{"formula": "H transfer from adsorbed CH3CHCHC to the Si/Ti-terminated C54-TiSi2(131) surface (unit cell with a < b < c) to give CH2CHCHC* and H*", "xc": "optB88-vdW//rev-vdW-DF2", "remark": "the same calculation in rev-vdW-DF2 missed its lab check", "barrier height from the adsorbed reactant to the transition state [eV]": 0.62}
{"formula": "indium gallium zinc oxide", "sg": "R3m, rhombohedral", "case": "Ba on the Zn site", "xc": "HSE06", "nearest-neighbor Ba-O distance (charge state +1) [Å]": 2.31, "Ba dopant offset from the lattice site at q = +1 [Å]": 0.33}
{"formula": "polar orthorhombic ZrO2 (space group 29) with cation-site Nd at 6.25% and compensating O vacancies on 1.56% of the O sublattice", "case": "(001) film at -2% biaxial strain, one quasi-random Zr30Nd2O63 cell, uniform polarization reversal with the polar and spacer layers swapping roles", "xc": "r2SCAN", "remark": "not checked against measurements", "ΔEsw (switching barrier) [meV per formula unit]": 39.0, "energy of the switched state relative to the initial state, with the dopant sites unchanged [meV per formula unit]": 29.9, "Psp (half the switching charge along c) [μC/cm²]": 50.6}
{"formula": "Ag", "sg": "Fm-3m", "case": "free-standing 1.19 nm thick (111) film, 5 atomic layers, with 6.9 N atoms/nm² adsorbed in an ordered layer on the top face, 300 K, current along [10-1]", "xc": "RPBE on rescaled r2SCAN geometries", "remark": "not checked against measurements; functionals differ widely on its moments", "Sharvin conductance per unit width with EF shifted by -0.2 eV [G₀/nm]": 8.14, "Sharvin conductance per unit width with EF shifted by -0.1 eV [G₀/nm]": 7.78, "Sharvin conductance per unit width with EF shifted by +0.1 eV [G₀/nm]": 8.16, "Sharvin conductance per unit width with EF shifted by +0.2 eV [G₀/nm]": 8.33}
{"formula": "C on Si's site with added H near the interface of pseudomorphic Si0.75Ge0.25 on Si(001)", "case": "3.4 Å into the Si0.75Ge0.25 from interface 1", "xc": "HSE06", "remark": "one site in one model", "net spin magnetic moment in charge state -1 [μB]": 0.00}
{"formula": "monoclinic HfO2", "sg": "P21/c", "case": "Ti on Hf's site next to interstitial N, net spin 0 μB at charge +1 and 1 μB at charge 0, in a metastable form at charge 0", "xc": "DD-r2SCAN", "remark": "one charge is never the lowest (negative U); such values missed their lab check", "emission bandwidth at 0 K for electron capture by a center of charge +1 [eV]": 0.56}
{"formula": "amorphous In-Zn-O with In:Zn = 2:1", "case": "In atom (neighbours O at 2.03, 2.06, 2.12 and 2.14 Å; nearest metal Zn at 3.16 Å), defect-free, quenched sample 5", "xc": "r2SCAN", "remark": "not checked against measurements; a learned potential made the glass", "initial-state In 1s core-level shift (CLS) from the mean In binding energy in the defect-free film [eV]": 0.57}
{"formula": "A-lanthana", "case": "Zr on the La site neighboring an O interstitial, charge +2, spin 1/2, about C1 symmetry, nucleus: O with 1 O at 1.33 Å and 4 La at 2.60 to 2.82 Å, 1.33 Å from the atom with the most spin", "xc": "HSE06", "p contribution to the site's PAW-sphere spin magnetisation [electrons]": 0.282}
{"formula": "a-InGaZnO (In:Ga:Zn = 1:1:4)", "case": "O atom (bonded to 2 In and 2 Zn; 2.91 Å from the defect) at an O vacancy holding two H (charge +2; as one H on metal and a hydroxyl; the missing O was bonded to 2 In and 2 Zn; nearest metals In at 1.9 Å, Zn at 2.1 Å, Zn at 2.2 Å, Ga at 3.1 Å and In at 3.2 Å)", "xc": "LAK on r2SCAN geometries", "remark": "such values missed their lab check; a learned potential made the glass", "¹⁷O quadrupole coupling constant (C_Q) [MHz]": 3.19}
{"formula": "amorphous In-Zn-O with In:Zn = 5:1", "case": "O atom (of a hydroxyl; neighbours In at 2.18 Å (which has 4 O), In at 2.32 Å (6 O), In at 2.32 Å (6 O); H at 0.979 Å; 0.98 Å from the defect) at interstitial H (charge -1; as a hydroxyl; nearest metals In at 2.4 Å, In at 2.7 Å, In at 2.8 Å, In at 2.8 Å and Zn at 3.2 Å)", "xc": "r2SCAN ΔSCF", "remark": "a learned potential made the glass; it may ionize in a larger cell; metals trap two of the electrons, and in HSE06 such forms are almost never as stable as charge +1; includes a lasting rearrangement of the glass; without the cell's charged background, about 0.2 eV higher per unit of positive charge", "ΔEB(O 1s) with respect to the pristine-film O average [eV]": 2.01}
{"formula": "Al4AsSb3", "sg": "P-43m, cubic", "case": "Cd on the Al site, an ordered alloy", "xc": "r2SCAN+rVV10", "Bader charge of the Cd atom in charge state -1 [e]": 0.36}
{"formula": "a-InGaZnO (In:Ga:Zn = 2:1:3)", "case": "O atom (bonded to 2 Ga and 1 Zn; 3.91 Å from the defect) at interstitial H (charge -1; as H on metal; nearest metals Zn at 1.6 Å, Zn at 1.7 Å, Zn at 2.8 Å, Zn at 2.8 Å and Ga at 3.0 Å)", "xc": "r2SCAN", "remark": "such values missed their lab check; a learned potential made the glass; usually not the lowest form at this charge; the sign means little, as η is near 1", "¹⁷O quadrupole coupling constant (C_Q) [MHz]": -4.54, "quadrupolar asymmetry parameter ηQ": 1}